formula & symmetry & functional & result \\
\hline
YPdGa2Al4 intermetallic & P4/mmm & MACE-MPA-0 (machine-learned potential) & softest optical mode frequency at q = 0 (negative if unstable) 35.33 cm⁻¹ \\
As2Ba2Mn3O2 & I-4m2 & DFT (PBEsol) & total magnetic moment per atom 0.47 μB/atom \\